Calculated properties

## NbN (space group P-6m2, #187), vacancy-mediated Y diffusion, substitutional on the Nb site, paired with V_Nb
optB86b-vdW on r2SCAN geometries results
remark: not checked against measurements; activation energies built on it missed their lab check
migration energy in the (001) plane: 3.08 eV
upper limit on the migration energy for diffusion in all three dimensions: 3.32 eV
peak energy of the highest impurity–vacancy exchange step, measured from the most strongly bound impurity–vacancy pair: 1.62 eV